Crystal  Symmetry  System  Theory  Remark  Result
reaction Al(CH3CH(CH2)CH3)(dmap)* → Al(dmap)* + CH3CH(CH2)CH3* on Al-terminated θ-CuAl2(001)  -  dmap: 1-dimethylamino-2-propoxide  rev-vdW-DF2  -  Al-C bond length in the transition state (breaking bond) 2.38 Å; absolute value of the transition-state imaginary frequency, frozen slab 19 cm-1; q<sub>Bader</sub>(ads) at the TS -0.57 e; ZPE correction to the forward barrier -0.03 eV
defect complex of an indium vacancy and an added hydrogen atom near the a-Al<sub>2</sub>O<sub>3</sub>/a-In<sub>3</sub>GaZn<sub>2</sub>O<sub>8</sub> heterointerface  -  2.3 Å into the amorphous In3GaZn2O8 from interface 1  HISS  one site in one model; the defect moves or rebonds away from this site; the passivant doesn't stay bonded at the defect; not checked against measurements  hydrogen binding energy (positive when bound, relative to the free atom) for a charge-conserving reaction at q = +1 4.88 eV; dissociation energy for release of a free H atom, E<sub>F</sub> at midgap of a-In<sub>3</sub>GaZn<sub>2</sub>O<sub>8</sub> 4.88 eV
beta-trisilicon tetranitride  -  O in an interstitial position (O<sub>i</sub>)  HSE06 hybrid DFT  a lower state may be missing; a further charge may be stable; this method missed its lab check  lowest stable charge state -2 e
a-In–Ga–Zn–O with cation ratio In:Ga:Zn = 1:3:6  -  O atom (bonded to 1 In and 2 Zn; to 1 In and 3 Zn without the defect; 3.92 Å from the defect) at an O vacancy (charge +2; the missing O was bonded to 1 In and 2 Zn; nearest metals In at 2.1 Å, Zn at 2.3 Å, Zn at 3.0 Å, Ga at 3.3 Å and Zn at 3.4 Å)  r2SCAN meta-GGA  such values missed their lab check; a learned potential made the glass  ¹⁷O QCC (C_Q) 4.85 MHz; electric field gradient asymmetry parameter 0.75
Rh(100) with one Rh atom 1.8 Å below the surface replaced by Al  -  -  rev-vdW-DF2  this method missed its lab check on pure metals  substitutional formation energy E<sub>form</sub> (Al supplied by solid aluminum, Rh removed to solid rhodium) -1.92 eV; impurity segregation energy, E(this site) − E(same site type 3.7 Å deep) -0.27 eV
Al(100) surface carrying 18.9 adsorbed fluorine atoms per nm², with no termination before adsorption  -  removal of one surface atom as AlF3(g), 1.27 nm² cell  RPBE//r²SCAN+rVV10  not checked against measurements; a rebuilt layer, which a real surface needn't reach; an upper bound  minimum removal energy over the sites sampled, any ligands coming from the surface 1.32 eV
LuPt2Si2  I4/mmm  r2SCAN structure  PBEsol + Boltzmann transport with a constant mean free path  not checked against measurements  relative resistivity change in a transverse magnetic field (orbital effect, averaged over three axes, B times mean free path of 100 T nm) 0.81 %; relative resistivity change in a transverse magnetic field (orbital effect, averaged over three axes, B times mean free path of 1000 T nm) 31 %; orbital LMR at B × MFP = 100 T nm (mean of three axes) 0.31 %; orbital LMR at B × MFP = 1000 T nm (mean of three axes) 11 %
zinc-blende Si<sub>0.5</sub>Ge<sub>0.5</sub>  F-43m  H–H complex (H<sub>i</sub>–H<sub>i</sub>), an ordered alloy, charge 0, atom: Si with 4 Ge at 2.39 to 2.43 Å, 2.2 Å from the defect  r²SCAN ΔSCF  such values missed their lab check; one k-point can split like atoms by about 0.3 eV; the frozen core may make Si's shifts 10 to 20% too large  Si 2p XPS chemical shift relative to the defect-free host 0.03 eV; initial-state Si 2p binding-energy shift with respect to the pristine crystal 0.05 eV; screening contribution to the Si 2p binding-energy shift with respect to the pristine crystal -0.02 eV